Within DFT (r2SCAN), Ti3Ir2Sn3 (P-62m) is found to have a color coordinate L* of 79, an a* (CIELAB colour) of 0.00, a yellowness (b*) of 5 and a C* (CIELAB color) of 5.
Within DFT (r2SCAN), Fe7Ir (Im-3m) is found to have a ⟨q_Bader⟩(Fe) of 0.18 e and a ⟨q_Bader⟩(Ir) of -1.29 e.
Within r²SCAN+rVV10, SrZnBi2 (I4/mmm) is found to have a free-carrier plasma energy without interband screening of 4.06 eV, a smallest principal value of unscreened ħω_p of 0.71 eV, a lowest-energy plasmon of 12.63 eV, a solar absorptance of an opaque sample of 48 %, a T_vis of a 10 nm film of 30 % and a spectral width of the indefinite-permittivity range of 1.12 eV.
Within DFT (r2SCAN), BaSr6Mg2 (C2/m) is found to have an unsigned quadrupole coupling constant (QCC) of Mg of 0.676 MHz and a maximum magnesium nuclear quadrupole resonance (NQR) frequency of 0.197 MHz.